DFT results

* C26H26F6N8O6Si (space group P-1): r2SCAN+rVV10 shifted to the HSE06 gap RI at 589 nm (vibration direction 25° from b) 1.64, index of refraction at 589 nm along a principal axis tilted 51° from a 1.76, principal refractive index at 589 nm (axis inclined 29° to c) 2.23